DFT results

We ran DFT-PBEsol on a Co_Ni center (site 1 of 2) in SrNi4O8 [R-3m] (Co doping level: 6.25%) and found that its density of states within about 0.4 eV of the Fermi level is 0.636 states/eV per atom, its spin polarisation near the Fermi level is 40.58 %, its net spin moment of the cell is 6.648 μB and its largest spin moment on one atom is 1.034 μB.

When CoPtCuAl5 [P4mm] is calculated with MACE-MPA-0 (machine-learned potential), the volume is 14 Å³ per atom.

When As substituting for Ge in BaPd3Ge [Imma] (1 in 6) is calculated with DFT-HSE06, the density of states within about 0.4 eV of the Fermi level is 0.334 states/eV per atom.

When PrScPt2Ge2 [C2/m] is calculated with DFT-PBEsol, the computed band gap is 0.0 eV.

We ran DFT-PBEsol on a Vac_O (q = 0) center (site 7 of 8) in CaV4O8 [P1] (26-atom supercell, referenced to the pure elements) (remark: doubtful: it relaxed to a cell whose proportions differ from the given one's by over 8%) and found that its formation energy is 3.3 eV.

When HfZr4MoN6 [Pm] is calculated with DFT-PBEsol, the density of states within about 0.4 eV of the Fermi level is 0.383 states/eV per atom.

We ran PBEsol+DMFT on Mg5RhAg [P4/mmm] and found that its largest lasting moment of a d shell in the paramagnet is 0.024 μB and its largest instantaneous moment of a d shell is 0.851 μB.

When ordered Cd0.2Hg0.8S0.4Se0.6 [Imm2] is calculated with PET-OMat-S+D3(BJ) (machine-learned potential) (remark: without LO-TO splitting), the highest zone-center phonon is 247 cm⁻¹.